Formula & Theory & Remark & Result \\
\hline
HfN on a CdTe (110) substrate & r2SCAN & - & interface energy 1.04 J/m² \\
cubic AlAs (100)/cubic CuBr (100), fit 2 & r2SCAN+rVV10 with dielectric-dependent hybrid r2SCAN band edges & not checked against measurements & valence offset (film less substrate) -0.15 eV; conduction offset (film less substrate) -0.59 eV \\
YSi on a Si (110) substrate & r2SCAN with HSE06 band edges & this method failed its lab check & electron barrier 0.54 eV; hole barrier 0.58 eV \\
cubic ZrMo2 (111) on top of trigonal HfS2 (0001) & r2SCAN+rVV10 & this method failed a lab check: work of separation & work of separation 1.97 J/m² \\
WSi2N4/SnSe2 heterobilayer & r2SCAN+rVV10 with HSE06 band edges & unreliable, as it has next to no gap; this method failed a lab check: barrier for holes & hole barrier from the lower sheet into the upper -0.788 eV \\
largely disordered Al3Ti on amorphous HfO2 with 4.5 O/nm² between them & r2SCAN & a learned potential made the glass; this method failed its lab check & effective work function 3.551 eV \\
Al on a SiO2 substrate & r2SCAN & a learned potential made the glass & effective work function 3.903 eV; work function of the parted electrode 4.117 eV; unrelaxed work of separation 0.913 J/m² \\
largely disordered Pb3Ir on amorphous Al2O3 with 4.5 O/nm² between them & r2SCAN & a learned potential made the glass; this method failed its lab check & effective work function 4.563 eV \\